First-principles data

According to PET-OMat-S (machine-learned potential), Ba2FeCoO6 [Fm-3m, No. 225] has a lowest optical phonon at the zone centre (negative if imaginary) of -296.5 cm⁻¹.
At the LDA level, 1T-titanium ditelluride [P-3m1, No. 164] ((0001)-plane biaxial strain: +3%, cell clamped out of plane) shows a lowest optical phonon at the zone centre (negative if imaginary) of 100.7 cm⁻¹.
According to PET-OMat-S (machine-learned potential), CdZnTe2 [R3m] (-2% biaxial strain in the (0001) plane) has a lowest optical phonon at the zone centre (negative if imaginary) of 33.86 cm⁻¹.
At the PET-MAD-S 1.6+D3(BJ) (machine-learned potential) level, ordered AlP0.5Sb0.5 [P3m1, No. 156] (lattice parameters set to Al2AsSb values) shows a lowest optical phonon at the zone centre (negative if imaginary) of 81.32 cm⁻¹.
At the PBE+D3(BJ) level, TiPtS2Se2 [P2/m, No. 10] shows a lowest optical phonon at the zone centre (negative if imaginary) of -200.3 cm⁻¹.
At the EAM (force field) level, CoCu3 [R-3m] shows a lowest optical phonon at the zone centre (negative if imaginary) of 77.94 cm⁻¹.
According to PBEsol, CaZn2P2 [P-3m1] (+1.5% biaxial strain in the (11-20) plane, other dimensions held) has a lowest optical phonon at the zone centre (negative if imaginary) of 86.19 cm⁻¹.
At the LDA level, SnS2O6 [Pa-3] shows a lowest optical phonon at the zone centre (negative if imaginary) of -45.48 cm⁻¹.
At the PBE level, Co2NiSi6 [I4/mmm, No. 139] (-2.4% (001) biaxial strain) shows a lowest optical phonon at the zone centre (negative if imaginary) of 160.0 cm⁻¹.
According to PET-MAD-S 1.6 (machine-learned potential), TiW [Cmmm, No. 65] has a lowest optical phonon at the zone centre (negative if imaginary) of 141.1 cm⁻¹.
According to PET-OMat-S (machine-learned potential), Hf2CrMoN4 [P4mm, No. 99] (remark: not the ground state) has a lowest optical phonon at the zone centre (negative if imaginary) of 82.67 cm⁻¹.
At the PBEsol level, β1-NiZn (+1% (001) biaxial strain) shows a lowest optical phonon at the zone centre (negative if imaginary) of 245.7 cm⁻¹.
According to PET-MAD-S 1.6+D3(BJ) (machine-learned potential), LiHgP [F-43m, No. 216] (+3% (111) biaxial strain) has a lowest optical phonon at the zone centre (negative if imaginary) of 123.3 cm⁻¹.
At the PBEsol level, ScAl3N4 [Pm-3m] (+3% uniaxial strain along [110], other dimensions held) shows a lowest optical phonon at the zone centre (negative if imaginary) of 222.9 cm⁻¹ and a mean electronic relative permittivity of 6.753.
According to PET-OMat-S (machine-learned potential), fluorite-type Al2Cu ((001)-plane biaxial strain: +3%, cell clamped out of plane) has a lowest optical phonon at the zone centre (negative if imaginary) of 226.5 cm⁻¹.
At the MACE-MPA-0 (machine-learned potential) level, PbGe2Si3N8 [Pm, No. 6] shows a lowest optical phonon at the zone centre (negative if imaginary) of 45.67 cm⁻¹.